First-principles data

LaYBr6 in No. 12 was studied in hybrid DFT (HSE06), where its calculated bandgap energy equals 4.50 eV.